First-principles data

non-crystalline Si3N4 with 4.3 surface NH2 and 4.3 surface NH per square nanometer, reaction N-H* + MoCl5 → N-MoCl4* + HCl at a full inhibitor layer of pinacolborane (bound by HBpin + H* → BC6H12O2* + H2; 1.7 per nm²), less one molecule per cell,, 10 Pa gas pressure, 1.16 nm² cell; transition-state theory on r2SCAN+rVV10 (remark: not checked against measurements; its edge-sharing tetrahedra may be unusually reactive; one patch of a glass that a learned potential made; the slab has a lower form; with estimated vibrations); log10 of the net rate per site in s⁻¹, ignoring competing reactions (250 °C) 4.1; log10 of the net rate per site in s⁻¹, ignoring competing reactions (400 °C) 4.0; log10 of the net rate per site in s⁻¹, ignoring competing reactions (550 °C) 3.2
H–Si(110) (every top-layer Si singly H-terminated), reaction Si-H* + SiH3Cl → Si-Cl* + SiH4, 10 Pa gas pressure, 1.25 nm² cell; transition-state theory on optB88-vdW//r2SCAN+rVV10 (remark: r2SCAN+rVV10 missed its lab check on sticking probabilities); log10 of the net rate per site in s⁻¹, ignoring competing reactions (150 °C) -17.6; log10 of the net rate per site in s⁻¹, ignoring competing reactions (250 °C) -14.1; log10 of the net rate per site in s⁻¹, ignoring competing reactions (350 °C) -11.7; log10 of the net rate per site in s⁻¹, ignoring competing reactions (450 °C) -9.9
Mo(110) (clean surface), reaction MoCl5 → MoCl4* + Cl* at a full inhibitor layer of aniline (bound by aniline → C6H6N* + ½ H2; 2.6 per nm²), less one molecule per cell,, 10 Pa gas pressure, 1.54 nm² cell; transition-state theory on r2SCAN+rVV10 (remark: not checked against measurements; an upper limit; with estimated vibrations); log10 of the net rate per site in s⁻¹, ignoring competing reactions (250 °C) 4.1; log10 of the net rate per site in s⁻¹, ignoring competing reactions (400 °C) 4.1; log10 of the net rate per site in s⁻¹, ignoring competing reactions (550 °C) 4.0
amorphous SiO2 dried to 1.4 free OH per nm², with strained Si atoms exposed, reaction GeH4 → GeH3* + H* (opening one of the surface's Si-O bonds), 10 Pa gas pressure, 1.45 nm² cell; transition-state theory on optB88-vdW//r2SCAN+rVV10 (remark: r2SCAN+rVV10 missed its lab check on sticking probabilities; one patch of a glass that a learned potential made; the product can fall back, so it assumes a further step that takes 1 s; the slab has a lower form); log10 of the net rate per site in s⁻¹, ignoring competing reactions (150 °C) -1.9; log10 of the net rate per site in s⁻¹, ignoring competing reactions (250 °C) -2.6; log10 of the net rate per site in s⁻¹, ignoring competing reactions (350 °C) -4.1; log10 of the net rate per site in s⁻¹, ignoring competing reactions (450 °C) -5.2
Ru(0001) (clean surface), reaction Hf(MeCp)2Me(OMe) → Hf(MeCp)2(OMe)* + Me* (Hf(MeCp)2Me(OMe) = methoxo(methyl)bis(methylcyclopentadienyl)hafnium) at a full inhibitor layer of 3-hexyne (bound by hexyne → C6H9* + ½ H2; 3.2 per nm²), 10 Pa gas pressure, 1.57 nm² cell; transition-state theory on r2SCAN+rVV10 (remark: not checked against measurements; a product has no bond to the surface, and might desorb; an unconfirmed saddle; the product can fall back, so it assumes a further step that takes 1 s; with estimated vibrations); log10 of the net rate per site in s⁻¹, ignoring competing reactions (150 °C) -24.3; log10 of the net rate per site in s⁻¹, ignoring competing reactions (250 °C) -20.5; log10 of the net rate per site in s⁻¹, ignoring competing reactions (350 °C) -18.7
hydroxylated (-111) surface of monoclinic ZrO2, with 4.5 bridging OH groups per nm², reaction OH* + Hacac → acac* + H2O (Hacac = acetylacetone (enol)), 10 Pa gas pressure, 1.33 nm² cell; transition-state theory on r2SCAN+rVV10 (remark: this method missed its lab check on sticking probabilities; an upper limit; no saddle was found; with estimated vibrations); log10 of the net rate per site in s⁻¹, ignoring competing reactions (150 °C) 4.4; log10 of the net rate per site in s⁻¹, ignoring competing reactions (250 °C) 4.3; log10 of the net rate per site in s⁻¹, ignoring competing reactions (350 °C) 4.3; log10 of the net rate per site in s⁻¹, ignoring competing reactions (450 °C) 4.1
amorphous Si2N2O (1.7 NH2/nm², 3.4 OH/nm², 3.4 NH/nm²), reaction MoF6 → MoF5* + F* (opening one of the surface's Si-N bonds), 10 Pa gas pressure, 1.18 nm² cell; transition-state theory on rev-vdW-DF2//r2SCAN+rVV10 (remark: this method missed its lab check on sticking probabilities; a higher saddle may lie on the way; includes a surface proton's move; its edge-sharing tetrahedra may be unusually reactive; one patch of a glass that a learned potential made; the slab has a lower form; with estimated vibrations); log10 of the net rate per site in s⁻¹, ignoring competing reactions (150 °C) -8.0; log10 of the net rate per site in s⁻¹, ignoring competing reactions (250 °C) -6.8; log10 of the net rate per site in s⁻¹, ignoring competing reactions (350 °C) -5.9; log10 of the net rate per site in s⁻¹, ignoring competing reactions (450 °C) -5.6
amorphous Al2O3 with 7.2 OH per 100 Å² of surface, reaction O-H* + WCl5 → O-WCl4* + HCl at a full inhibitor layer of aniline (bound by aniline + OH* → C6H6N* + H2O; 4.5 per nm²), less one molecule per cell,, 10 Pa gas pressure, 1.11 nm² cell; transition-state theory on rev-vdW-DF2//r2SCAN+rVV10 (remark: not checked against measurements; a surface atom is drawn up, over an unknown barrier; an unconfirmed saddle; one patch of a glass that a learned potential made; the slab has a lower form; with estimated vibrations); log10 of the net rate per site in s⁻¹, ignoring competing reactions (250 °C) -13.3; log10 of the net rate per site in s⁻¹, ignoring competing reactions (400 °C) -10.5; log10 of the net rate per site in s⁻¹, ignoring competing reactions (550 °C) -8.6
clean TiN(100) surface, reaction [C5H4N]* + RuCp2 → C5H5* + [C5H4N]Ru(C5H5)* (RuCp2 = bis(cyclopentadienyl)ruthenium) at a full inhibitor layer of pyridine (bound by pyridine → C5H4N* + ½ H2; 4.5 per nm²), less one molecule per cell,, 10 Pa gas pressure, 1.78 nm² cell; transition-state theory on r2SCAN+rVV10 (remark: not checked against measurements; a structure isn't fully relaxed; from a constrained structure, not a true saddle; the final products' energy is unknown; with estimated vibrations); log10 of the net rate per site in s⁻¹, ignoring competing reactions (150 °C) -71.8; log10 of the net rate per site in s⁻¹, ignoring competing reactions (250 °C) -58.0; log10 of the net rate per site in s⁻¹, ignoring competing reactions (350 °C) -48.6
amorphous Ta2O5 with 4.7 OH per 100 Å² of surface, reaction MoCl5 → MoCl4* + Cl* at a full inhibitor layer of aniline (bound by aniline + OH* → C6H6N* + H2O; 3.9 per nm²), less one molecule per cell,, 10 Pa gas pressure, 1.27 nm² cell; transition-state theory on r2SCAN+rVV10 (remark: not checked against measurements; a product has no bond to the surface, and might desorb; an unconfirmed saddle; one patch of a glass that a learned potential made; the adsorbed precursor is ionized, so this holds only at about one per cell; the product can fall back, so it assumes a further step that takes 1 s; the slab has a lower form; with estimated vibrations); log10 of the net rate per site in s⁻¹, ignoring competing reactions (250 °C) -6.1; log10 of the net rate per site in s⁻¹, ignoring competing reactions (400 °C) -7.7; log10 of the net rate per site in s⁻¹, ignoring competing reactions (550 °C) -8.6
amorphous HfO2 with 6.7 OH per 100 Å² of surface, reaction benzotriazole → C6H4N3* + H* (by N-H scission), 10 Pa gas pressure, 1.19 nm² cell; transition-state theory on optB88-vdW//r2SCAN+rVV10 (remark: r2SCAN+rVV10 missed its lab check on sticking probabilities; one patch of a glass that a learned potential made; the product can fall back, so it assumes a further step that takes 1 s); log10 of the net rate per site in s⁻¹, ignoring competing reactions (150 °C) -1.7; log10 of the net rate per site in s⁻¹, ignoring competing reactions (250 °C) -1.7; log10 of the net rate per site in s⁻¹, ignoring competing reactions (350 °C) -3.4; log10 of the net rate per site in s⁻¹, ignoring competing reactions (450 °C) -5.0
W(110) (clean surface), reaction [S]* + MoO2Cl2 → Cl* + [S]MoO2Cl* at a full inhibitor layer of butanethiol (bound by BuSH → C4H9* + S* + ½ H2; 2.7 per nm²), 10 Pa gas pressure, 1.48 nm² cell; transition-state theory on optB88-vdW//r2SCAN+rVV10 (remark: not checked against measurements; from a constrained structure, not a true saddle; the adsorbed precursor is ionized, so this holds only at about one per cell; the product can fall back, so it assumes a further step that takes 1 s; the top may be a constrained point on the way into the layer; with estimated vibrations); log10 of the net rate per site in s⁻¹, ignoring competing reactions (250 °C) -7.0; log10 of the net rate per site in s⁻¹, ignoring competing reactions (400 °C) -8.6; log10 of the net rate per site in s⁻¹, ignoring competing reactions (550 °C) -9.6
amorphous TiO2 with 4.1 OH per 100 Å² of surface, reaction O-H* + Ru(cymene)(chd) → O-Ru(cymene)(chd·H)* (Ru(cymene)(chd) = (1,3-cyclohexadiene)(p-cymene)ruthenium), 10 Pa gas pressure, 1.46 nm² cell; transition-state theory on HSE06-D3(BJ)//r2SCAN+rVV10 (remark: r2SCAN+rVV10 missed its lab check on sticking probabilities; a lower path may exist; one patch of a glass that a learned potential made; the product can fall back, so it assumes a further step that takes 1 s); log10 of the net rate per site in s⁻¹, ignoring competing reactions (150 °C) 2.4; log10 of the net rate per site in s⁻¹, ignoring competing reactions (250 °C) 0.8; log10 of the net rate per site in s⁻¹, ignoring competing reactions (350 °C) -1.8; log10 of the net rate per site in s⁻¹, ignoring competing reactions (450 °C) -3.8
bare Co(0001), reaction HfCl4 → HfCl3* + Cl* at a full inhibitor layer of butanethiol (bound by BuSH → C4H9S* + ½ H2; 6.1 per nm²), 1.47 nm² cell, gas at 10 Pa; transition-state theory on optB88-vdW//r2SCAN+rVV10 (remark: not checked against measurements; an inhibitor lifts off the surface, over an unknown barrier; from a constrained structure, not a true saddle; includes a rearrangement of the surface; the final products' energy is unknown; with estimated vibrations); log10 of the net rate per site in s⁻¹, ignoring competing reactions (150 °C) -24.9; log10 of the net rate per site in s⁻¹, ignoring competing reactions (250 °C) -20.2; log10 of the net rate per site in s⁻¹, ignoring competing reactions (350 °C) -17.1
Cu(111) (clean surface), reaction [C5HF6O2]* + HfCl4 → Cl* + [C5HF6O2]HfCl3* at a full inhibitor layer of hexafluoroacetylacetone (enol) (bound by Hhfac → C5HO2F6* + ½ H2; 2.7 per nm²), 10 Pa gas pressure, 1.48 nm² cell; transition-state theory on optB88-vdW//r2SCAN+rVV10 (remark: not checked against measurements; a higher saddle may lie on the way; a product has no bond to the surface, and might desorb; from a constrained structure, not a true saddle; the top may be a constrained point on the way into the layer; with estimated vibrations); log10 of the net rate per site in s⁻¹, ignoring competing reactions (150 °C) -1.4; log10 of the net rate per site in s⁻¹, ignoring competing reactions (250 °C) -1.0; log10 of the net rate per site in s⁻¹, ignoring competing reactions (350 °C) -1.0
amorphous WO3 with 4.1 OH/nm² (model of the native oxide on W), reaction O-H* + RuO4 → O-RuO3(OH)*, 10 Pa gas pressure, 1.46 nm² cell; transition-state theory on optB88-vdW//r2SCAN+rVV10 (remark: r2SCAN+rVV10 missed its lab check on sticking probabilities; a lower path may exist; one patch of a glass that a learned potential made; the product can fall back, so it assumes a further step that takes 1 s; the product isn't quite the equation's; with estimated vibrations); log10 of the net rate per site in s⁻¹, ignoring competing reactions (150 °C) -15.7; log10 of the net rate per site in s⁻¹, ignoring competing reactions (250 °C) -14.9; log10 of the net rate per site in s⁻¹, ignoring competing reactions (350 °C) -14.4; log10 of the net rate per site in s⁻¹, ignoring competing reactions (450 °C) -14.0